Task: estimate the RPBE + transition-state theory with r2SCAN vibrations result for dihafnium silicide (Hf2Si) [I4/mcm, tetragonal] (no deviation from stoichiometry) (remark: the same calculation in r2SCAN missed its lab check on diffusion in compounds; a lower path may exist).
Answer: activation energy for net-transport (non-tracer) diffusion of Hf along the c axis at 300 °C 5.35 eV, log₁₀(D_c / cm² s⁻¹) for net Hf transport at 100 °C (non-tracer) -72.7, log₁₀(D_c / cm² s⁻¹) for net Hf transport at 300 °C (non-tracer) -47.5 and log₁₀(D_c / cm² s⁻¹) for net Hf transport at 400 °C (non-tracer) -40.5